Calculated properties

Q: What does DFT (r2SCAN) give for the P_Al defect in wurtzite AlN (in its lowest form at each charge) (remark: not checked against measurements)?
A: The lowest principal value of the elastic dipole (positive if it expands the crystal) (charge -2, Fermi level at the valence band top) is 9.3 eV, the middle principal value of the elastic dipole (positive if it expands the crystal) (charge -2, Fermi level at the valence band top) is 13.1 eV and the highest principal value of the elastic dipole (positive if it expands the crystal) (charge -2, Fermi level at the valence band top) is 23.7 eV.